DFT results

amorphous form of InGaZnO4, O atom (bonded to 1 In, 2 Ga and 1 Zn; to 1 In and 2 Ga without the defect; 2.90 Å from the defect) at interstitial H (charge -1; as H on metal; nearest metals In at 2.1 Å, In at 2.1 Å, Zn at 2.7 Å, Ga at 2.7 Å and In at 2.7 Å) by r2SCAN meta-GGA (remark: not checked against measurements; a learned potential made the glass; usually not the lowest form at this charge; without the cell's charged background, about 0.2 eV higher per unit of positive charge; with the core hole its sign may differ) -> initial-state O 1s binding-energy shift (relative to its element's mean in the defect-free film) 0.45 eV, initial-state O 1s binding-energy shift (relative to the same atom without the defect) -0.09 eV